| Crystal | Space group | Case | Method | Result |
|---|---|---|---|---|
| ZrTiSe2H2Br2 | R3m | -2.25% biaxial strain in the (0001) plane, other dimensions held | rev-vdW-DF2 | energy relative to the unstrained structure 11.92 meV/atom; mean biaxial stress (tension positive) -4.875 GPa |
| ZrSnS2Se2 | - | free-standing 2D crystal, +1% biaxial strain in its plane | SevenNet-0 (machine-learned potential) | energy relative to the unstrained structure 1.383 meV/atom; mean in-plane 2D stress (positive = tensile) 0.530 N/m |